DFT results

When the reaction Rh(C2H4)2(acac)(g) + 7 NH3(g) → Rh(s) + 7 HCN(g) + 2 CO(g) + 29/2 H2(g) (acac: acetylacetonate) is calculated with r²SCAN+rVV10//rev-vdW-DF2 (remark: this method missed its lab check, putting depositions too far uphill), the ZPE-uncorrected reaction energy (electronic energies only) is 20.10 eV, the reaction free energy ΔG(T = 200 °C, pi = 1 bar for each gas) is 6.83 eV, the reaction free energy ΔG(T = 300 °C, pi = 1 bar for each gas) is 4.77 eV and the reaction free energy ΔG(T = 400 °C, pi = 1 bar for each gas) is 2.68 eV.
When the reaction SiH3SiH2* → SiH3* + SiH2* on Ni-terminated δ-Ni2Si(100) (axes b < a < c) precovered with 13.4 Si per nm² (1.05 nm² cell) is calculated with harmonic transition-state theory on RPBE//rev-vdW-DF2 (remark: the surface itself rearranges), the log₁₀ of the forward rate constant kf (s⁻¹) at 200 °C is -3.1, the log₁₀ of the forward rate constant kf (s⁻¹) at 300 °C is -0.4, the log₁₀ of the forward rate constant kf (s⁻¹) at 400 °C is 1.5 and the 300 °C reverse rate constant per site at unit coverages, log10(k/s⁻¹) is -3.1.
When HfSSe (S-Hf-Se from the top) on HfS2 in the AbC AbC stacking (sites lettered from the bottom, anions in capitals, strained to a common lattice) is calculated with rev-vdW-DF2 with spin-orbit coupling (remark: not checked against measurements), the absolute Γ-point VBM position (referenced to the vacuum above) is -5.718 eV, the layer-resolved VBM weight (layer 1, numbered bottom to top) is 0.00 %, the layer-resolved VBM weight (layer 2, numbered bottom to top) is 100 %, the conduction band minimum at M relative to the top vacuum level is -5.342 eV, the layer 1 contribution to the CBM (layers counted from the bottom) is 89 % and the layer 2 contribution to the CBM (layers counted from the bottom) is 11 %.
When the band of the C-H stretch of CH bonded to two C and Ru (4 modes per cell) at the reacting site after the step O-H* + Ru(EtCp)2 → O-Ru(EtCp)* + EtCpH on hydroxylated α-Al2O3(0001), with 15.3 bridging OH per nm² (1.4 nm² cell) is calculated with r²SCAN+rVV10 (remark: the product may have lower forms), the ⟨d⟩ of the stretching bonds is 1.083 Å and the Cartesian IFC between the bonded atoms in the bond direction is 33.1 eV/Å².
We ran r²SCAN+rVV10 on HfO2 (polar orthorhombic, Pca2_1) with Sr on 3.12% of cation sites and O-site vacancies of which 1.56% of O sites are compensating and 1.56% uncompensated (stress-free, one quasi-random Hf31SrO62 cell, lowest unconstrained path found for polarization reversal in 32 formula units) and found that its volume per cation at the transition state is 32.99 Å3 and its computed electronic band gap (at the transition state) is 1.99 eV.
We ran PBEsol on HSE06 geometries on interstitial H (charge +1; 8.3 Å into the Si0.5Ge0.5 from the interface; nearest its centre are H at 0.0 Å, Si at 1.6 Å and Ge at 1.7 Å) in a stack of SiO2 on the (001) surface of Si0.5Ge0.5 constrained in plane to the silicon lattice (remark: atoms' shifts narrowly missed their lab check; one small model of the interface; the alloy is an ordered stand-in) and found that its mean initial-state Ge 2p core-level shift (CLS) in binding energy due to the defect for 2 atoms at 3.3 Å from its centre is 0.34 eV, its mean initial-state Si 2p core-level shift (CLS) in binding energy due to the defect for 2 atoms at 3.7 Å from its centre is 0.29 eV, its mean initial-state Ge 2p core-level shift (CLS) in binding energy due to the defect for 2 atoms at 3.9 Å from its centre is 0.27 eV, its defect-induced Si 2p BE shift in the initial-state approximation (one atom, 3.9 Å from the defect center) is 0.28 eV, its defect-induced Ge 2p BE shift in the initial-state approximation (one atom, 4.0 Å from the defect center) is 0.26 eV and its defect-induced Si 2p BE shift in the initial-state approximation (one atom, 4.2 Å from the defect center) is 0.27 eV.
When O vacancy with added N near the amorphous ZrO2/amorphous Al2O3 interface (0.1 Å into the amorphous Al2O3 from interface 1) is calculated with DFT-r2SCAN (remark: one site in one model; the defect moves or rebonds away from this site; a lower structure may be missing; includes a wider rearrangement of the stack; not checked against measurements), the N binding energy with EF at midgap of a-ZrO2 (free-atom reference, positive = bound) is 2.82 eV.
We ran r²SCAN-D4/SMD//B3LYP-D4 with no outer waters on the aqueous equilibrium [Hf(OH)6]²⁻ + C9H7NO ⇌ [Hf(C9H6NO)(OH)5]²⁻ + H2O (ligand, in any protonation state: 8-hydroxyquinolinate) (remark: not checked against measurements, and ωB97M-V/SMD's mean absolute error on binding constants is 9.3 log units) and found that its log K at 25 °C is 2.7.
When one impact of a neutral 25 eV Ar atom on fluorinated monoclinic HfO2 (-111) with 18.3 fluorine atoms per square nanometre, after 4.6 replacements per square nanometre of an O atom by 2 fluorine atoms (incident along the normal, aimed at a point 0.1 Å from the highest Hf atom, on a line that passes 1.35 Å from F 1.2 Å above the top and 1.67 Å from F 1.0 Å above the top, slab at 0 K) is calculated with r²SCAN molecular dynamics (remark: the total energy wasn't well conserved; one trajectory, not a mean), the maximum O recoil energy in the slab is 0.42 eV, the maximum Hf recoil energy in the slab is 6.07 eV and the maximum F recoil energy in the slab is 4.98 eV.
When Ru(CH3C(CH)CHC(CH2)CH3) adsorbed on Ru(10-15) precovered with 13.3 O per nm² (1.35 nm² cell) is calculated with RPBE//rev-vdW-DF2 (remark: the same calculation in rev-vdW-DF2 missed its lab check on clean surfaces; the layer rearranges into a higher form than its reference, and a lower one may exist; the search may have missed a lower arrangement of the layer), the formation energy relative to Ru(s), CH4(g) and H2(g) is 9.25 eV.
We ran r²SCAN on r²SCAN+rVV10 geometries on the reaction Si-Si + HCl → Si-Cl + H-Si of one molecule with one Si-Si bond in amorphous SiO_x network with stoichiometry x = 1.5 (represented by Si44O66) (at one 2.37 Å bond picked as typical, with the attacked Si bonded to 3 O and 1 Si, and the leaving Si to 2 O and 2 Si at angles of 99°, 109° and 117° to the bond) (remark: the same calculation in r2SCAN+rVV10 missed its lab check on reaction energies; the glass is a bond-switching model) and found that its ΔE_rxn (vs. free molecule + empty glass, negative = favourable) is -0.29 eV.
When a Re-on-Al substitution (Re_{Al}) in ordered AlSb0.5As0.5 (P-4m2) (an ordered alloy) is calculated with DFT-HSE06, the highest stable defect charge state is 1 e and the minimum stable charge q_min is 0.00 e.